Formula; Symmetry; Functional; Remark; Average electron effective mass [m_e]
BeZn5S4Se2; P3m1; optB86b-vdW; -; 0.17
Au5 F8 La1; I-4m2; r2SCAN; doubtful; 1.28
KBO2; C2/m; PBEsol; -; 0.54
Ag1 Cu1 S1 Se3 Sn1 Sr1; P1; r2SCAN; -; 0.33
Ba1 F6 Pb1; R-3; LAK; -; 0.77
ordered In0.6Al0.4P; I-4m2; r2SCAN+D4; -; 0.25
H4 Lu2 Te1; R-3m; HSE06; -; 0.57
La1 Li1 S2; R3m; WC; doubtful; 1.11
LiScBr4; P2/m; optB88-vdW; doubtful; 1.28
Mo2 S1 Se2 Te1; Pm; LDA (VWN); doubtful; 0.64
F5 Fr1 Sr2; I4/mmm; r2SCAN+SOC; -; 0.48
HgZn3Te4; Cm; WC; -; 0.07
Al1 As1 B1 N1; R3m; MS2; -; 0.35
Al2 Ge1 Mg1 N4; I-4; HLE17; -; 0.30
ordered Sr0.75Ca0.25Br2; I4/mmm; PBEsol; -; 0.35
Be1 Bi1 O3; R3; r2SCAN; -; 2.44